Simulation summary

low-cristobalite SiO$_2$(101) (single-silanol coverage: 4.9 nm⁻²), band of the torsion of OH bonded to Si (one mode per cell) at the reacting site after the step O-H* + HfI4 → O-HfI3* + HI, 1.6 nm² per periodic cell; PBEsol (remark: such values missed their lab check in r2SCAN+rVV10; the product may have lower forms); harmonic wavenumber: 477 cm-1
HfO$_2$(-111) (monoclinic, hydroxylated, terminal OH 2.3/nm², bridging OH 2.3/nm²), band of the Si-O stretch of O bonded to two Hf and Si (one mode per cell) at the reacting site after the step O-H* + SiMe3(NMe2) → O-SiMe3* + HNMe2, 1.3 nm² per periodic cell; rev-vdW-DF2 (remark: such values missed their lab check in r2SCAN+rVV10; the product may have lower forms); harmonic wavenumber: 870 cm-1
β-Si3N4(0001) with 6.0 NH2 and 6.0 NH per nm², band of the wag of NH2 bonded to Mo (mixed with the torsion of NH2 bonded to Mo; one mode per cell) at the reacting site after the step N-MoF5* + NH3 → N-MoF4(NH2)* + HF (earlier: MoF6 binds at N-H and loses F as HF; one surface proton had also moved), 1.5 nm² cell; rev-vdW-DF2 (remark: such values missed their lab check in r2SCAN+rVV10; the product may have lower forms); harmonic wavenumber: 620 cm-1
A-type La$_2$O$_3$, silicon-yttrium pair (Si$_{La}$–Y$_{La}$), charge +1, C1 but nearly Cs symmetry, local vibrational mode: the highest of 4, mainly a stretch of O-Si; RPBE at r2SCAN's lattice (remark: its lab check passed, but had no case like this); harmonic wavenumber: 848 cm-1
wurtzite GaN in P63mc, Fe on Ga's site next to Li on Ga's site, charge -2, Cs symmetry, local vibrational mode: the 9th highest of 9, in a phonon gap; r2SCAN (remark: its lab check passed, but had no case like this); harmonic wavenumber: 415 cm-1; harmonic vibrational wavenumber after ⁷Li → ⁶Li substitution of the defect Li atom: 425 cm-1; harmonic LVM frequency for ¹⁵N instead of ¹⁴N at one nitrogen located 2.03 Å from the defect lithium: 412 cm-1
Ru(0001), with a quarter layer of O in hcp hollows (2×2), band of the antisymmetric N-C stretch of CH3 bonded to N (mixed with the rock of CH3 bonded to N; the higher in wavenumber of 2 such; 2 modes per cell) at the reacting site after the step Hf(NMe2)4 → Hf(NMe2)3* + NMe2*, 1.0 nm² per periodic cell; rev-vdW-DF2 (remark: such values missed their lab check in r2SCAN+rVV10; the product may have lower forms); intensity-weighted mean harmonic frequency: 1130 cm-1
bare Mo(110), band of the symmetric Mo-F stretch of F bonded to three Mo (one mode per cell) at the reacting site before the step F* + SiMe3* → SiMe3F (earlier: SiMe3F dissociates at its bond to F), 1.1 nm² cell; PBEsol (remark: such values missed their lab check in r2SCAN+rVV10); harmonic wavenumber: 396 cm-1
amorphous InGaZnO$_4$ slab bearing 6.9 OH per square nanometer of surface, band of the symmetric C-H stretch of CH3 bonded to Ga (one mode per cell) at the reacting site after the step O-GaMe2* + H2O → O-GaMe(OH)* + CH4 (earlier: GaMe3 binds at O-H and loses Me as CH4), 1.2 nm² per periodic cell; r2SCAN+rVV10 (remark: such values missed their lab check in r2SCAN+rVV10; one small patch, and a learned potential made the glass; the product may have lower forms); harmonic wavenumber: 3035 cm-1; anharmonic wavenumber ν̃_anh (Morse approximation): 2908 cm-1; harmonic wavenumber ν̃ of the deuterated analogue (D instead of H): 2176 cm-1